Si migration along the Si⁰–Si²⁺–O path at a rough Si(001)/SiO2 interface (entry 18, Si–Si bond length 2.34 Å, Si–O–Si bond angle 140°) by DFT-HSE06 => formation energy relative to the atom in crystalline Si 3.94 eV